First-principles data

## amorphous Al2O3 with 7.2 F per nm², ligand transfer F* + SiCl(CH3)3 → Cl* + SiF(CH3)3, which hands Cl to a top Al atom (originally bonded to 2 O and 2 F), 1.11 nm² cell
r2SCAN+rVV10 results
remark: one patch of a glass that a learned potential made; the surface is metastable, as it has a lower form
Bader charge of the reacting Al atom at the transition state: 2.59 e
Bader charge of the reacting F atom at the transition state: -0.91 e
Bader charge of the reacting Si atom at the transition state: 2.93 e
Bader charge of the reacting Cl atom at the transition state: -0.78 e

## amorphous SiO2 bearing free OH, reconstructed and then loaded with 2.8 HCl per square nanometre, recoil ejection of HCl from the surface, 0.7143 eV recoil of HCl as a whole along the outward surface normal, no covalent bonds to the surface, Cl 1.35 Å below the highest atom, 1.45 nm² cell, 0 K, single trajectory
r2SCAN molecular dynamics results
remark: a learned potential made the glass
force pulling the HCl back (at 26.8 fs): 0.09 eV/Å
force pulling the HCl back (at 53.8 fs): 0.18 eV/Å
force pulling the HCl back (at 83.8 fs): 0.11 eV/Å
force pulling the HCl back (at 115.3 fs): 0.20 eV/Å
force pulling the HCl back (at 149.8 fs): 0.13 eV/Å
force pulling the HCl back (at 187.3 fs): 0.13 eV/Å

## gas-phase abstraction Rh(EtCp)(chd) + OH → Rh(cyclo[C(CHCH3)CHCHCHCH])(chd) + H2O, chd: 1,3-cyclohexadiene
transition-state theory with Eckart tunneling on ωB97M-V//ωB97X-D3(BJ) results
remark: not checked against measurements; a lower saddle may exist; overstated, as the saddle lies below the reactants
log10 of the reaction probability per collision (100 °C, high-pressure limit): -3.2
log10 of the reaction probability per collision (200 °C, high-pressure limit): -3.3
log10 of the reaction probability per collision (300 °C, high-pressure limit): -3.4
log10 of the reaction probability per collision (400 °C, high-pressure limit): -3.4

## protonolysis reaction ZrF3I(g) + HI(g) → ZrF2I2(g) + HF(g)
CCSD(T)//ωB97X-D3(BJ) results
remark: the same calculation in ωB97M-V missed its lab check on activation energies; the saddle lies below the separated products; its basis overbinds saddles with such heavy atoms, so the barrier is probably too low
activation enthalpy at 298 K (from separated reactants, singlet path): 30.9 kJ/mol